{"formula": "Pt3 Ru1 Si4 Y2", "sg": "P-4m2", "xc": "r²SCAN", "Y 4d orbital occupancy per atom": 2.1, "occupied Y 4d band centre relative to EF [eV]": -3.00, "Ru 4d orbital occupancy per atom": 7.5, "occupied Ru 4d band centre relative to EF [eV]": -2.67, "Pt 5d orbital occupancy per atom": 8.9, "occupied Pt 5d band centre relative to EF [eV]": -4.84}